Cs2SrSnGeSe4 (Cm) | DFT (r2SCAN) | ΔEf -1.21 eV per atom
Ga3AlBAs5 (R3m) | PET-OMAD-S (machine-learned potential) | ΔEf -0.16 eV per atom
TaTiAlMo5 (I4mm) | DFT (PBEsol) | ΔEf -0.07 eV per atom
CdSn3S3Te (R3m) | N12 | ΔEf -0.30 eV per atom
Y6As2P3Te (C2/m) | hybrid DFT (HSE06) | ΔEf -1.83 eV per atom
Pb4N2Se (Cmcm) | PET-OMat-S (machine-learned potential) | ΔEf 0.29 eV per atom
TiMnIrRu (P42/mmc) | hybrid DFT (HSE06) | ΔEf -0.71 eV per atom
Cd2HgZnSe4 (Imm2) | DFT (r2SCAN) | ΔEf -0.63 eV per atom
Cu2Ag3Sn (Cmmm) | DFT (PBEsol) | ΔEf 0.07 eV per atom
ordered Mg3Ga0.5Al0.5 (P4/mmm) | PBEsol+D3(BJ) (remark: doubtful: it includes the strain energy of another functional's geometry) | ΔEf -0.04 eV per atom
Rb2PdS2 (Cmc21) | vdW-DF3-opt1 (remark: doubtful: it includes the strain energy of another functional's geometry) | ΔEf -1.02 eV per atom
cation-ordered orthorhombic zinc titanium nitride | DFT (r2SCAN) | ΔEf -1.10 eV per atom
BaB2GeO6 (R-3) | DFT (PBEsol) | ΔEf -2.48 eV per atom
ZrTi2SnS8 (P2) | DFT-LDA (remark: doubtful: it includes the strain energy of another functional's geometry) | ΔEf -1.28 eV per atom
scheelite-type PbWO4 (I41/a) | BEEF-vdW | ΔEf -2.00 eV per atom; vs measured: formation enthalpy = -1121.3 kJ/mol (tetragonal, 298 K)
hafnium germanate (HfGeO4) (I-4m2) | RPA@r²SCAN | ΔEf -2.68 eV per atom
Ca8Rh (Fm-3m) | PET-OMat-S (machine-learned potential) | ΔEf -0.13 eV per atom
In8Ga3 (C2/m) | optB88-vdW (remark: doubtful: it includes the strain energy of another functional's geometry) | ΔEf 0.04 eV per atom
GeZrTi2O8 (P422) | DFT (r2SCAN) | ΔEf -2.82 eV per atom
MnFeCoNi5 (P4/mmm) | DFT (r2SCAN) (remark: doubtful: it includes the strain energy of another functional's geometry) | ΔEf -0.15 eV per atom
CaAl2Te4 (P-42m) | DFT-LDA | ΔEf -0.64 eV per atom
V4GaC2As (P-6m2) | DFT (r2SCAN) | ΔEf -0.62 eV per atom
Mn2Fe3Pt5 (P4/mmm) | vdW-DF-cx (remark: not the ground state; doubtful: it includes the strain energy of another functional's geometry) | ΔEf -0.21 eV per atom
CsHI2 (I4/mcm) | DFT-LDA | ΔEf -1.11 eV per atom